Ag$_3$Hg$_2$In$_3$Te$_4$Se$_4$ in P2 / DFT-LDA (remark: doubtful: it includes the strain energy of another functional's geometry) / mixing energy relative to Ag$_3$Hg$_2$In$_3$Te$_8$ and Ag$_3$Hg$_2$In$_3$Se$_8$ in the P$\bar{4}$ structure 12.61 meV per atom